Simulation summary

[RPBE] Cu substituting for Al at the coincidence interface of Al-terminated θ-CuAl2(001) with Ta-terminated WC-type TaN(0001), one antisite atom per 1.08 nm², matched at 3:15 surface cells, rotated by 15°, TaN strained by 0.1% and -3.7% (remark: the same calculation in r2SCAN missed its lab check; an idealized interface, with no sites tried inside the TaN; the conductor would break within itself first; the fracture surfaces are metastable): Rice–Wang change in the work of separation per antisite atom on the CuAl2 fracture surface (negative if embrittling) = -0.61 eV